Simulation summary

## F8Pu2Ti (space group C2/m, #12)
r²SCAN+U results
nearest neighbours (Ti–F): 1.96 Å
nearest neighbours (Pu–F): 2.29 Å

## CrFeTiV (space group P4mm, #99)
DFT-r2SCAN results
nearest neighbours (V–Fe): 2.54 Å
nearest neighbours (V–Cr): 2.55 Å
nearest neighbours (Ti–Fe): 2.62 Å

## MgNbZnIn (space group Pmmm)
DFT-r2SCAN results
nearest neighbours (Mg–Zn): 2.92 Å
nearest neighbours (Nb–In): 2.92 Å

## BaYMg2Au4 (space group R-3m)
DFT-r2SCAN results
nearest neighbours (Mg–Au): 2.79 Å
nearest neighbours (Y–Au): 2.90 Å
nearest neighbours (Ba–Au): 3.44 Å

## MgMnO6SiZn (space group Cmce, #64)
r²SCAN+U results
nearest neighbours (Si–O): 1.63 Å
nearest neighbours (Mn–O): 1.74 Å
nearest neighbours (Zn–O): 1.92 Å
nearest neighbours (Mg–O): 2.01 Å

## Rb3Pu(PO4)2 (space group C2/m)
r²SCAN+U results
nearest neighbours (P–O): 1.52 Å
nearest neighbours (Pu–O): 2.36 Å
nearest neighbours (Rb–O): 2.76 Å

## O4TbY (space group Cm, #8)
DFT-r2SCAN results
nearest neighbours (O–O): 1.48 Å
nearest neighbours (Tb–O): 2.25 Å
nearest neighbours (Y–O): 2.25 Å

## AsCa3O6 (space group Cmc21, #36)
DFT-r2SCAN results
nearest neighbours (As–O): 1.69 Å
nearest neighbours (Ca–O): 2.22 Å